DFT results

r2SCAN+rVV10 run on α-cristobalite SiO2(101) with 4.9 single silanols per nm², reaction O-Zr(C5H5)(NMe2)2* + H → O-Zr(C5H5)(NMe2)* + HNMe2 (ligand's removal by a hydrogen atom; following O-H* + ZrCp(NMe2)3 → O-Zr(C5H5)(NMe2)2* + HNMe2; the grafted Zr is bonded to one O of the surface), 1.63 nm² cell (remark: not checked against measurements) finished: saddle-point energy relative to the separated reactants = -0.45 eV